Simulation summary

1. monoclinic MgHgZn$_4$Te$_6$ (Cm, no. 8): PET-MAD-S 1.6 (machine-learned potential) E$_f$ -0.60 eV atom⁻¹
2. chalcopyrite zinc tin arsenide, $\mathrm{Ta_{Zn}}$, 1-in-8 replacement: r2SCAN+D3(BJ) (remark: doubtful: the moment doesn't fit the electron count, so bands are partly filled on this k-mesh) net spin magnetization integrated over the cell 1.667 μ_B, max. atomic spin moment m$_s$ 0.750 μ_B